Computed values

* Mo14WNb in P4/mmm: r2SCAN V/N 16 Å³/atom
* Sc2Ir3Si in P63/mmc: r2SCAN V/N 16 Å³/atom
* MoWV6 in Amm2: r2SCAN V/N 14 Å³/atom
* Al4Ga3 in Immm: r2SCAN V/N 16 Å³/atom
* CsFeInCl6 in C2: r2SCAN+U+rVV10 V/N 31 Å³/atom
* La2SbAs in R-3m: r2SCAN+rVV10 V/N 32 Å³/atom
* BaCuAl3 in I4mm: r2SCAN V/N 22 Å³/atom
* GaBiCa2O6 in P2_1/c: r2SCAN V/N 12 Å³/atom
* CoLa6Te2 in P-62m: r2SCAN+rVV10 V/N 30 Å³/atom
* Pt2IrMg3 in Cmmm: r2SCAN V/N 15 Å³/atom
* Y4ScIn in P21/m: r2SCAN V/N 30 Å³/atom
* AmKBr3 in Cmcm: r2SCAN+rVV10 V/N 34 Å³/atom
* SnSrCs2Br6 in P4/mmm: r2SCAN+rVV10 V/N 40 Å³/atom
* Co2Fe7Y3 in R-3m: r2SCAN V/N 16 Å³/atom
* Pu2AcNa3S6 in C2/m: r2SCAN V/N 25 Å³/atom
* La5Co2Sn in I4/mcm: r2SCAN V/N 28 Å³/atom